First-principles data

At the DFT (PBEsol) level, the (100) surface of CuVOTe in P4/nmm (5.4 Å film) shows a net moment of 0.5 μB/atom.

According to DFT (PBEsol), a neutral Zn monovacancy (next to 4 Te) in Zn4SeTe3 in P-4m2, #115 (32-atom cell) has a mean outward shift of the defect site's first shell of neighbours of -0.217 Å and a largest shift of a host atom of 0.224 Å.

At the PBE+D3(BJ) level, a freestanding sheet of In6TeSSe4 in Cm, #8 (1 layer) (remark: doubtful) shows an ionization energy of 5.8 eV.

According to DFT (PBE), SnCuO2 in P4/nmm, #129 has a calculated band gap of 0.0 eV.

At the PBE+D3(BJ) level, BiSbS3 in C2/m, #12 (remark: doubtful: the gap is so narrow that the bands may be inverted) shows a hole mass (harmonic mean over directions) of 0.289 m_e.

At the DFT (PBE) level, a neutral C monovacancy in NbHfCN in P3m1, #156 (36-atom cell, from the pure elements) shows a defect formation energy of 1.7 eV.

At the DFT (PBE) level, a (10-10) thin film of CrGeTe2 (about 11 Å thick (on the ordered crystal's own axes), with S for the outermost Te) shows a net moment of 1.0 μB/atom.

At the DFT (PBE) level, V2NbTaO10 in Pm, #6 shows a volume of 16 Å³/atom.